r2SCAN+D3(BJ) run on TiMoS2Te2 (space group P3m1) finished: a = 3.433 Å, cell length c = 13.03 Å, calculated density = 5.785 g/cm3, average nearest-neighbor distance ⟨d_NN⟩ = 2.530 Å
MACE-MPA-0 (machine-learned potential) run on Cr2AlC MAX phase (space group P63/mmc) finished: average volume per atom = 11.1 Å^3/atom
PW91 run on Sr2HfPbO6 (space group I4/m) finished: ΔH_f = -2.61 eV per atom
LAK run on Sc3BN4 (space group P3m1) finished: average volume per atom = 13.0 Å^3/atom